Computed values

Crystal  Symmetry  Theory  Remark  ΔHf [eV per atom]
AgNCO  Pm  r2SCAN+rVV10  -  0.38
ordered GaP0.5As0.25Sb0.25  P3m1  N12  -  -0.27
Mn3Pd  Imm2  WC  doubtful: it includes the strain energy of another functional's geometry  0.16
ordered Tl2CTe2.5Se0.5  C2  vdW-DF  doubtful: it includes the strain energy of another functional's geometry  0.19
Ge5S6  R-3m  LDA  doubtful: it includes the strain energy of another functional's geometry  -0.43
NbNiAs  P-62m  PBEsol  -  -0.56
Li2HgSiS2Se2  Fmm2  PBEsol  -  -0.79
ordered BiSe0.2S0.8  Immm  PET-OMAD-S (machine-learned potential)  -  -0.19
AlBiTe  Pnma  PBEsol  -  -0.20
Cu2Sc2Se2TeS  P1  PBEsol  -  -1.00
Ca2TaPt4Si3  P-4m2  MS2  doubtful: it includes the strain energy of another functional's geometry  -0.74
UAgSb2  P4/nmm  LDA  -  -0.13